SrLiAuGeS2Se2 (P1)
functional: DFT (PBEsol)
transverse sound velocity v$_t$ of the polycrystalline aggregate: 1.664 km s⁻¹
θ$_D$ from elastic constants: 195.1 K